Calculated properties

According to ωB97M-V//ωB97X-D3(BJ), the gas-phase dissociation ZnEtI⁺ → ZnI⁺ + C2H5 (remark: not checked against measurements) has a dissociation energy at 0 K of 1.98 eV.